Simulation summary

Within DFT-PBEsol, EuCuSF (P4/nmm) (+2% uniaxial strain along [001]) is found to have a net magnetization of 1.75 Bohr magnetons per atom.
Ir3Co4Rh (P4mm) was studied in DFT-PBEsol, where its net magnetization equals 0.71 Bohr magnetons per atom.
Within DFT (LDA), monoclinic FeMnO3 (No. 11) (at 4 GPa) is found to have a net magnetization of 1.40 Bohr magnetons per atom.
Within DFT-r2SCAN, Ca2LaRuO6 (P-1) is found to have a net magnetization of 0.30 Bohr magnetons per atom.
Within DFT-r2SCAN, tetragonal Ca2CrO3Br (No. 129) (remark: not the ground state) is found to have a net magnetization of 0.43 Bohr magnetons per atom.
triclinic NiTa2Br12 (No. 2) was studied in r²SCANh, where its net magnetization equals 0.13 Bohr magnetons per atom.
Within SCAN, cubic CaV2O4 (No. 227) is found to have a net magnetization of 0.57 Bohr magnetons per atom.
Within AM05+SOC, tetragonal Nb3Fe (No. 123) is found to have a net magnetization of 0.11 Bohr magnetons per atom.
Within DFT-HSE06, monoclinic CaFeOSe (No. 4) is found to have a net magnetization of 0.00 Bohr magnetons per atom.
Hf3Zr2CrN6 (P2/m) (+2% uniaxial strain along [100], other dimensions held) was studied in DFT-r2SCAN, where its net magnetization equals 0.18 Bohr magnetons per atom.
Within DFT (LDA), CaMn2Sb2 (P-3m1) (remark: not the ground state) is found to have a net magnetization of 1.10 Bohr magnetons per atom.
rhombohedral Mn2S3 (No. 167) was studied in DFT-PBEsol, where its net magnetization equals 0.00 Bohr magnetons per atom.
tetragonal IrCo2Pt2 (No. 85) was studied in BEEF-vdW, where its net magnetization equals 0.92 Bohr magnetons per atom.
hexagonal Mo3Co2Ni (No. 187) (on the lattice of Mo3Ru2Ni) was studied in WC, where its net magnetization equals 0.19 Bohr magnetons per atom.
Within DFT-r2SCAN, BaDyO6I (P312) (remark: doubtful: the cell isn't fully relaxed) is found to have a net magnetization of 0.56 Bohr magnetons per atom.
Within DFT-r2SCAN, Mn2V3GaS8 (R-3m) (remark: not the ground state) is found to have a net magnetization of 1.14 Bohr magnetons per atom.